First-principles data

compound & symmetry & method & volumetric mass density [g/cm^3] & mean NN distance [Å] & unit-cell edge length a [Å] & c [Å] & mean distance d_avg of the 4 nearest atoms from the Sn site [Å] \\
\hline
ordered Si0.5Sn0.5 & P3m1, No. 156 & DFT-PBE & 4.374 & 2.538 & 4.290 & 10.49 & 2.668 \\